Computed values

Task: estimate the DFT-PBEsol result for Rh2In3 [P-3m1] (-2.4% uniaxial strain along [0001]).
Answer: DOS near EF (about ±0.2 eV) 0.654 states/eV per atom, energy difference ΔE with respect to the unstrained lattice 7.535 meV/atom and uniaxial stress (+ tensile, − compressive) -5.565 GPa

Task: estimate the r2SCAN+SOC result for AlHf4PC2 [P-6m2, #187] (on the lattice of Hf4InPC2).
Answer: DOS near EF (about ±0.2 eV) 0.371 states/eV per atom

Q: What does DFT (LDA) give for Sn2Mg [P-62m, #189] (on the lattice of MgIn2) (remark: doubtful)?
A: The DOS near EF (about ±0.2 eV) is 0.443 states/eV per atom.

Q: What does DFT-PBEsol give for B1 cadmium oxide (-1.6% uniaxial strain along [001])?
A: The DOS near EF (about ±0.2 eV) is 0.188 states/eV per atom, the average vF is 2.303 10⁵ m/s, the energy difference ΔE with respect to the unstrained lattice is 1.500 meV/atom and the uniaxial stress (+ tensile, − compressive) is -2.362 GPa.

Task: estimate the DFT-r2SCAN result for CuMoVTi [F-43m, #216].
Answer: DOS near EF (about ±0.2 eV) 1.164 states/eV per atom, average vF 2.740 10⁵ m/s, unscreened plasma energy averaged over polarisation directions 4.205 eV and (ρλ)_avg over directions 8.033 10⁻¹⁶ Ω m²

Q: What does DFT-PBEsol give for CdZn3Cu2Ru2 [Fmmm, #69] (+1% biaxial strain in the (001) plane)?
A: The DOS near EF (about ±0.2 eV) is 0.442 states/eV per atom, the energy difference ΔE with respect to the unstrained lattice is 2.308 meV/atom and the average of the two in-plane principal stresses (tension taken as positive) is 2.549 GPa.

Task: estimate the r2SCAN+rVV10 result for Pd2HfSr [P4/mmm, #123].
Answer: DOS near EF (about ±0.2 eV) 0.567 states/eV per atom and average vF 4.718 10⁵ m/s

Task: estimate the DFT-PBEsol result for AlRu2Nb [Fm-3m, #225].
Answer: DOS near EF (about ±0.2 eV) 0.082 states/eV per atom, unscreened plasma energy averaged over polarisation directions 1.604 eV and (ρλ)_avg over directions 81.98 10⁻¹⁶ Ω m²

Task: estimate the DFT (LDA) result for SnAuLa [P6_3mc, #186] (-2% biaxial strain in the (0001) plane) (remark: doubtful: the average over energy may be far from the value at the Fermi level itself, and can even change the other way).
Answer: DOS near EF (about ±0.2 eV) 0.457 states/eV per atom

Q: What does DFT-r2SCAN give for Ge4SiC3 [P3m1]?
A: The DOS near EF (about ±0.2 eV) is 0.165 states/eV per atom.

Q: What does TASK give for MoW [C2/m, #12]?
A: The DOS near EF (about ±0.2 eV) is 0.446 states/eV per atom.

Q: What does DFT-PBEsol give for β-diplatinum silicide?
A: The DOS near EF (about ±0.2 eV) is 0.191 states/eV per atom.

Task: estimate the HSE06+D3(BJ) result for Ag2Ga2SSe3 [R3m].
Answer: DOS near EF (about ±0.2 eV) 0.623 states/eV per atom

Task: estimate the DFT-r2SCAN result for HfSnSe2Te2 [P-3m1].
Answer: DOS near EF (about ±0.2 eV) 0.136 states/eV per atom

Q: What does r2SCAN+D3(BJ) give for CuAuIrTi [Pmmm, #47] (on the lattice of TiIrRhCu)?
A: The DOS near EF (about ±0.2 eV) is 0.675 states/eV per atom, the average vF is 3.235 10⁵ m/s, the unscreened plasma energy averaged over polarisation directions is 4.182 eV and the (ρλ)_avg over directions is 11.33 10⁻¹⁶ Ω m².

Task: estimate the vdW-DF-cx result for Nb [Im-3m] (+1% biaxial strain in the (001) plane).
Answer: DOS near EF (about ±0.2 eV) 1.545 states/eV per atom, average vF 5.528 10⁵ m/s, energy difference ΔE with respect to the unstrained lattice 2.817 meV/atom and average of the two in-plane principal stresses (tension taken as positive) 2.272 GPa

Q: What does HISS give for Sr2NiCuAs2 [P-6m2]?
A: The DOS near EF (about ±0.2 eV) is 0.184 states/eV per atom, the VRH shear modulus G is 37.58 GPa, the aggregate Young's modulus Y (VRH) is 95.37 GPa, the C11 is 135.0 GPa, the C12 is 68.09 GPa and the C13 is 30.44 GPa.

Q: What does DFT-r2SCAN give for IrSc2Mg [P4/mmm, #123]?
A: The DOS near EF (about ±0.2 eV) is 0.551 states/eV per atom, the unscreened plasma energy averaged over polarisation directions is 4.316 eV, the in-plane Drude plasma frequency is 3.989 eV, the bare c-axis plasma frequency ωp,c is 4.905 eV, the (ρλ)_avg over directions is 14.75 10⁻¹⁶ Ω m² and the basal-plane ρλ is 16.17 10⁻¹⁶ Ω m².

Task: estimate the DFT (LDA) result for Sn2GePb2 [R-3m, #166].
Answer: DOS near EF (about ±0.2 eV) 0.154 states/eV per atom

Task: estimate the r2SCAN+rVV10 result for Nb2SrBaO6 [Fm-3m, #225].
Answer: DOS near EF (about ±0.2 eV) 0.242 states/eV per atom

Q: What does HSEsol give for Al3Ni2 [P6_3/mmc, #194] (on the lattice of Ni2Si3)?
A: The DOS near EF (about ±0.2 eV) is 0.351 states/eV per atom.

Task: estimate the DFT-PBEsol result for AlIn3Se6 [R3, #146] (+1.5% biaxial strain in the (0001) plane).
Answer: DOS near EF (about ±0.2 eV) 0.126 states/eV per atom, energy difference ΔE with respect to the unstrained lattice 4.262 meV/atom and average of the two in-plane principal stresses (tension taken as positive) 1.854 GPa

Q: What does DFT (LDA) give for D022 Ni3V (+1.6% uniaxial strain along [001])?
A: The DOS near EF (about ±0.2 eV) is 0.665 states/eV per atom, the average vF is 2.795 10⁵ m/s, the energy difference ΔE with respect to the unstrained lattice is 2.063 meV/atom and the uniaxial stress (+ tensile, − compressive) is 3.745 GPa.

Task: estimate the r2SCAN+rVV10 result for InAu2Ni [P4/mmm, #123].
Answer: DOS near EF (about ±0.2 eV) 0.527 states/eV per atom and average vF 6.311 10⁵ m/s